DFT results

formula  case  functional  remark  result
α-quartz SiO2(0001) with 9.7 geminal silanols per nm²  etch step (*O)2SiF(OH) + HF(g) + H2O(g) → (*O)SiF2(OH) + *OH + H2O(g) (HF breaking the Si-O back bond, with H2O as the proton's relay), 1.44 nm² cell  rev-vdW-DF2//r²SCAN+rVV10  r2SCAN+rVV10 missed its lab check on barriers; a higher saddle may lie on the way; the saddle covers only a later part of the step  activation energy from the adsorbed state 1.42 eV; ΔE_TS (relative to the separated reactants) 0.47 eV
hydrogen-passivated silicon (111) surface  reaction H* + H* → H2(g) (recombinative desorption) at two neighbouring top atoms (Si-H and Si-H), surface supercell of 1.15 nm²  rev-vdW-DF2//r²SCAN+rVV10  r2SCAN+rVV10 missed its lab check on barriers  E_a 2.20 eV; barrier for the back reaction of the adsorbed products -0.02 eV; overall energy barrier including desorption (largest rise from any state to a later one) 2.28 eV